Computed values

UCrRbO6 (space group P21/c), gap: HSE06, wavelength: 228, period: 92, width: 28, height: 138 by Meep, on r²SCAN+U with the gap of HSE06 -> polarization extinction ratio (PER) of the wire grid at 228 nm 12.9 dB, WGP transmission T (λ = 228 nm) 58 %